When B2 cobalt monosilicide (sheared by +4.5% between the [001] and [110] axes) is calculated with PET-OMat-S (machine-learned potential), the lowest q = 0 optical phonon frequency ν_opt (minus sign if imaginary) is 218.1 cm^-1.

When TaCo2Al (space group Fm-3m) (-2.25% uniaxial strain along [110]) is calculated with GGA-PBEsol, the lowest q = 0 optical phonon frequency ν_opt (minus sign if imaginary) is 196.1 cm^-1.

We ran HSE on SrRu3Ga2 (space group P6/mmm) (remark: doubtful) and found that its lowest q = 0 optical phonon frequency ν_opt (minus sign if imaginary) is 77.57 cm^-1.

When iodine(III) chloride (ICl₃) (space group P1̄) (external pressure of 6 GPa) is calculated with PET-OMAD-S+D3(BJ) (machine-learned potential), the lowest q = 0 optical phonon frequency ν_opt (minus sign if imaginary) is 66.57 cm^-1.

When ScNbCr₄ (space group F4̄3m) is calculated with HSE, the lowest q = 0 optical phonon frequency ν_opt (minus sign if imaginary) is 203.1 cm^-1.

We ran PET-OMat-S (machine-learned potential) on TaNb3AsP3 (space group Pmm2) and found that its lowest q = 0 optical phonon frequency ν_opt (minus sign if imaginary) is 80.27 cm^-1.

We ran HSE on tetragonal silver tetraiodocadmate (space group I4̄2m) (-1.2% biaxial strain parallel to (100)) and found that its lowest q = 0 optical phonon frequency ν_opt (minus sign if imaginary) is 29.48 cm^-1.

We ran GGA-PBEsol on BaCa₂Bi₂ (space group P3̄m1) and found that its lowest q = 0 optical phonon frequency ν_opt (minus sign if imaginary) is 53.82 cm^-1.